Computed values

Within r²SCAN ΔSCF, Au on Mg's site in MgO in Fm-3m (charge +3, atom: Mg with 6 O at 2.03 to 2.17 Å, 3.1 Å from the defect) (remark: such values missed their lab check, which had only other elements; the frozen core may make Mg's shifts 10 to 20% too large) is found to have a core-level Mg 2p binding-energy shift (relative to the perfect crystal) of 1.20 eV, an initial-state part of the Mg 2p shift (relative to the perfect crystal) of 1.24 eV and a final-state (screening) part of the Mg 2p shift (relative to the perfect crystal) of -0.04 eV.

Within HSE06 ΔSCF on r²SCAN+rVV10 geometries, a surface Si atom (bonded to 3 Si, and to Cl of the adsorbate; 1.6 Å below the adsorbate-free surface's top heavy atom) beside reacted ZrCl4 (split into Cl3FZr (with F from the slab, on F) and Cl (on Si)) on F-terminated Si(111) (one F per top-layer Si atom) (surface coverage 0.87 nm⁻²) (remark: its lab check passed, but had no case like this; an idealized termination; other products may be lower) is found to have a core-level Si 2p3/2 binding energy (from the vacuum level of the adsorbate-free surface, calibrated to one measured line) of 106.94 eV and a core-level Si 2p3/2 binding-energy shift (relative to the substrate's own line) of 0.76 eV.

A Ga atom (bonded to 5 O and 1 H; to 5 O without the defect; 1.90 Å from the defect) at interstitial H (charge -1; as H on metal; nearest metals Ga at 1.6 Å, Ga at 1.9 Å, Ga at 2.9 Å, Ga at 3.0 Å and Ga at 3.4 Å) in Ga2O3 in the amorphous phase was studied in LAK on r²SCAN geometries (remark: such values missed their lab check; a learned potential made the glass; usually not the lowest form at this charge; includes a lasting rearrangement of the glass), where its quadrupole coupling C_Q of ⁷¹Ga equals -20.2 MHz.

Within harmonic transition-state theory on r²SCAN+rVV10//rev-vdW-DF2, the dissociation of adsorbed Al(CH3)3Cl into adsorbed Al(CH3)3 and Cl on Rh(100) (remark: the same calculation in rev-vdW-DF2 missed its lab check on barriers; further bonds break past the saddle) is found to have a log10 of the forward rate constant in s⁻¹ (200 °C) of 10.5, a log10 of the forward rate constant in s⁻¹ (300 °C) of 11.0, a log10 of the forward rate constant in s⁻¹ (400 °C) of 11.3 and a log10 of the backward rate constant in s⁻¹ (300 °C, per site at unit coverages) of -2.8.

Within LAK ΔSCF on r²SCAN geometries, an O atom (neighbours Zn at 1.93 Å (which has 4 O), Zn at 1.96 Å (4 O), Zn at 2.00 Å (4 O), In at 2.15 Å (5 O)) in amorphous In-Zn oxide (In:Zn = 1:5) (defect-free, quenched sample 3) (remark: not checked against measurements; a learned potential made the glass) is found to have a core-level O 1s binding-energy shift (relative to its element's mean in the defect-free film) of -0.08 eV.

Within LAK on r²SCAN geometries, an In atom (bonded to 5 O at 2.10 to 2.20 Å) in In2O3 in the amorphous phase (quenched sample no. 6, free of defects) (remark: such values missed their lab check, which had only other elements; a learned potential made the glass) is found to have a quadrupole coupling C_Q of ¹¹⁵In of -174 MHz.

the gas-phase ligand-exchange reaction WCl5 + Al(C2H5)3 → W(C2H5)Cl4 + Al(C2H5)2Cl was studied in ωB97M-V//ωB97X-D3(BJ) (remark: not checked against measurements; strong spin-orbit coupling is left out), where its reaction enthalpy at 298 K equals -101.6 kJ/mol, its Gibbs energy of reaction at 100 °C and 1 bar equals -104.9 kJ/mol, its Gibbs energy of reaction at 200 °C and 1 bar equals -106.4 kJ/mol, its Gibbs energy of reaction at 300 °C and 1 bar equals -107.9 kJ/mol and its Gibbs energy of reaction at 400 °C and 1 bar equals -109.5 kJ/mol.

the elementary step cyclo[C(CH2)CCCHCH(O)]* → cyclo[C(CH)CCCHCH(O)]* + H* on the Ir(100) surface was studied in harmonic transition-state theory on optB88-vdW//rev-vdW-DF2 (remark: the same calculation in rev-vdW-DF2 missed its lab check on barriers), where its log10 of the forward rate constant in s⁻¹ (200 °C) equals 4.2, its log10 of the forward rate constant in s⁻¹ (300 °C) equals 5.8, its log10 of the forward rate constant in s⁻¹ (400 °C) equals 6.9 and its log10 of the backward rate constant in s⁻¹ (300 °C, per site at unit coverages) equals 7.6.

Within DFT-LDA, wurtzite AlN co-doped with Ga (8.33% of cation sites) and Lu (8.33% of cation sites) (stress-free, one Al40Ga4Lu4N48 SQS, homogeneous ferroelectric reversal along the path through the layered-hexagonal nonpolar reference) (remark: the same calculation in r2SCAN+rVV10 missed its lab check; real films switch at far lower fields) is found to have an intrinsic coercive field from the path's steepest slope (forward) of 26.9 MV/cm and an intrinsic coercive field from the path's steepest slope (backward) of 26.9 MV/cm.

Within optB88-vdW on rev-vdW-DF2 geometries, an ordered monolayer of the alcohol C10H5F17O (R-OH → RO* + H*, R = 1H,1H,2H,2H-perfluorodecyl, H* on a surface anion) on bare AlN(10-10) (2.16 molecules per nm², 1 per cell) (remark: this kind of calculation missed its lab check; such changes were mostly too negative) is found to have a change in work function on coating (the step in the vacuum level, with no band bending) of -0.39 eV.

Within r²SCAN, trivalent Si center back-bonded to two Si atoms and one O atom near the Si(001)/HfSiO4 interface (0.7 Å into the Si from interface 1, the upper (001) face of Si against HfSiO4, total charge +1, reaction: Si-H + H in a bond of the channel → bare Si + H2) (remark: one path at one site in one model; the reactants have a lower arrangement; the same calculation in HSE06 missed its lab check) is found to have an energy of the initial state relative to the neutral dangling bond alone, H2 in the gas and a hole at the valence edge of Si of -0.29 eV.

the P63mc phase of ZnO incorporating 1.2×10²¹ Re atoms per cm³ in place of 2.78% of its Zn atoms (periodic charge-neutral dopants, lattice of the undoped crystal from r2SCAN, site point group 1, no spin-orbit coupling) was studied in HSE06 on r²SCAN geometries (remark: not checked against measurements; another form is close in energy, and other methods may prefer it), where its computed mean energy of the second-lowest majority-spin Re d level in the gap (above the valence band edge) equals 1.40 eV, its computed bottom of the second-lowest majority-spin Re d level in the gap (above the valence band edge) equals 1.18 eV, its computed top of the second-lowest majority-spin Re d level in the gap (above the valence band edge) equals 1.71 eV, its filling of the second-lowest majority-spin Re d level in the gap equals 100 % and its share on Re of the second-lowest majority-spin Re d level in the gap equals 56 %.

Within HSE06 on r²SCAN geometries, a Ga atom (bonded to 4 O; 3.15 Å from the defect) at an O vacancy with one H 3.7 Å away (charge -1; as H on metal; the missing O was bonded to 1 Ga and 3 Zn; the metals nearest to the vacant site are Ga at 1.3 Å, Ga at 1.7 Å, Zn at 2.3 Å, Zn at 3.3 Å and Zn at 3.4 Å) in amorphous In-Ga-Zn oxide (In:Ga:Zn = 1:3:6) (remark: such values missed their lab check; a learned potential made the glass; metals trap two of the electrons, and in HSE06 such forms are almost never as stable as charge +1) is found to have a quadrupole coupling C_Q of ⁷¹Ga of 16.3 MHz.

Within r²SCAN, an O atom (bonded to 3 In; 2.73 Å from the defect) at an O vacancy (charge +2; the missing O was bonded to 2 In and 1 Zn; nearest metals In at 2.4 Å, Zn at 2.5 Å, In at 2.6 Å, In at 3.3 Å and In at 3.6 Å) in amorphous In-Ga-Zn oxide (In:Ga:Zn = 10:1:1) (remark: not checked against measurements; a learned potential made the glass; the structure isn't a minimum in HSE06; includes a lasting rearrangement of the glass; without the cell's charged background, about 0.2 eV higher per unit of positive charge; with the core hole its sign may differ) is found to have an initial-state O 1s binding-energy shift (relative to its element's mean in the defect-free film) of -0.10 eV and an initial-state O 1s binding-energy shift (relative to the same atom without the defect) of -0.06 eV.

RuF3(ads) on RuAl(110) with Al/Ru termination was studied in rev-vdW-DF2 (remark: this method missed its lab check), where its adsorption energy (negative if bound) equals -5.39 eV and its formation energy (against Ru(s), HF(g) and H2(g)) equals -0.95 eV.

One impact of a neutral 25 eV F atom on clean (111) surface of copper (incidence ⊥ surface, two top-layer Cu atoms 0.71 and 1.90 Å off the incident axis, slab T = 0 K, depth from the top host atom (+ below, − above)) was studied in r²SCAN molecular dynamics (remark: one trajectory, not a mean), where its kinetic energy of the slab (at 123.2 fs) equals 4.72 eV and its kinetic energy of the slab (at 499.8 fs) equals 4.13 eV.